First-principles data

With r²SCAN, we obtain for La2MgAlO6 in R-3 an electron occupation of the 2p subshell per oxygen atom of 5.0 and a centroid of the occupied O 2p PDOS (EF = 0) of -1.86 eV.

With r²SCAN, we obtain for rhombohedral La3Co2 in R-3c, No. 167 an electron occupation of the 5d subshell per lanthanum atom of 2.3, a centroid of the occupied La 5d PDOS (EF = 0) of -1.72 eV, an electron occupation of the 4f subshell per lanthanum atom of 0.2, a centroid of the occupied La 4f PDOS (EF = 0) of -1.31 eV, an electron occupation of the 3d subshell per cobalt atom of 8.0 and a centroid of the occupied Co 3d PDOS (EF = 0) of -1.45 eV.

Calculations on K2ZnNiF6 in Fm-3m with r2SCAN+U yield an electron occupation of the 3p subshell per potassium atom of 6.0, a centroid of the occupied K 3p PDOS (E_VBM = 0) of -10.98 eV, an electron occupation of the 3d subshell per zinc atom of 10, a centroid of the occupied Zn 3d PDOS (E_VBM = 0) of -3.59 eV, an electron occupation of the 3d subshell per nickel atom of 8.1 and a centroid of the occupied Ni 3d PDOS (E_VBM = 0) of -1.96 eV.

With r²SCAN, we obtain for orthorhombic Sc7Sn3 in Immm, No. 71 an electron occupation of the 3d subshell per scandium atom of 1.9, a centroid of the occupied Sc 3d PDOS (EF = 0) of -1.43 eV, an electron occupation of the 5s subshell per tin atom of 1.4, a centroid of the occupied Sn 5s PDOS (EF = 0) of -7.96 eV, an electron occupation of the 5p subshell per tin atom of 3.4 and a centroid of the occupied Sn 5p PDOS (EF = 0) of -2.67 eV.

With r²SCAN, we obtain for tetragonal NdCoSb2 in P4/nmm, No. 129 an electron occupation of the 5d subshell per neodymium atom of 2.3, a centroid of the occupied Nd 5d PDOS (EF = 0) of -2.62 eV, an electron occupation of the 3d subshell per cobalt atom of 7.9, a centroid of the occupied Co 3d PDOS (EF = 0) of -1.97 eV, an electron occupation of the 5s subshell per antimony atom of 1.6 and a centroid of the occupied Sb 5s PDOS (EF = 0) of -9.70 eV.

Calculations on orthorhombic Mn5Rh6Al in Immm, No. 71 with r²SCAN yield an electron occupation of the 3d subshell per manganese atom of 5.5, a centroid of the occupied Mn 3d PDOS (EF = 0) of -2.68 eV, an electron occupation of the 4d subshell per rhodium atom of 8.5, a centroid of the occupied Rh 4d PDOS (EF = 0) of -2.60 eV, an electron occupation of the 3p subshell per aluminum atom of 2.3 and a centroid of the occupied Al 3p PDOS (EF = 0) of -3.71 eV.

Calculations on triclinic C14H16N2S in P-1, No. 2 with r2SCAN+rVV10 yield an electron occupation of the 3p subshell per sulfur atom of 3.9 and a centroid of the occupied S 3p PDOS (E_VBM = 0) of -3.97 eV.

Calculations on triclinic CrTiO4(SO4) in P1, No. 1 with r²SCAN yield an electron occupation of the 2p subshell per oxygen atom of 4.7 and a centroid of the occupied O 2p PDOS (E_VBM = 0) of -2.64 eV.

With r²SCAN, we obtain for Hf6N in P-31m an electron occupation of the 5d subshell per hafnium atom of 2.9, a centroid of the occupied Hf 5d PDOS (EF = 0) of -1.69 eV, an electron occupation of the 2p subshell per nitrogen atom of 4.1 and a centroid of the occupied N 2p PDOS (EF = 0) of -5.17 eV.

Calculations on monoclinic Ag2Pd3Te8 in C2/m, No. 12 with r2SCAN+rVV10 yield an electron occupation of the 5p subshell per tellurium atom of 4.2 and a centroid of the occupied Te 5p PDOS (EF = 0) of -3.36 eV.

Calculations on KUNbO6 in Pnma with r²SCAN yield an electron occupation of the 3p subshell per potassium atom of 6.0, a centroid of the occupied K 3p PDOS (E_VBM = 0) of -11.28 eV, an electron occupation of the 6d subshell per uranium atom of 1.6, a centroid of the occupied U 6d PDOS (E_VBM = 0) of -3.28 eV, an electron occupation of the 5f subshell per uranium atom of 2.5 and a centroid of the occupied U 5f PDOS (E_VBM = 0) of -1.80 eV.

Calculations on zirconolite-2M (CaZrTi2O7) with r²SCAN yield an electron occupation of the 4d subshell per zirconium atom of 1.7, a centroid of the occupied Zr 4d PDOS (E_VBM = 0) of -2.98 eV, an electron occupation of the 3d subshell per titanium atom of 1.9, a centroid of the occupied Ti 3d PDOS (E_VBM = 0) of -3.07 eV, an electron occupation of the 2p subshell per oxygen atom of 5.0 and a centroid of the occupied O 2p PDOS (E_VBM = 0) of -2.12 eV.